formula; case; theory; remark; Ir 4f7/2 XPS peak position on a Fermi-referenced binding-energy scale calibrated with one measured line [eV]; Ir 4f7/2 binding energy shift relative to the substrate peak [eV]; Ir 4f7/2 BE shift from the substrate line (initial-state part only) [eV]; core-hole screening contribution to the Ir 4f7/2 BE shift relative to the substrate signal [eV]
bare Ir(111); "surface Ir atom (bonded to 9 Ir, and to O of the adsorbate; level with the adsorbate-free surface's top heavy atom; one of 2 alike) beside intact adsorbed hexafluoroacetylacetone (enol), coverage 0.98 per nm²"; r²SCAN ΔSCF on r²SCAN+rVV10 geometries; its lab check passed, but had no case like this; 60.45; -0.36; -0.34; -0.02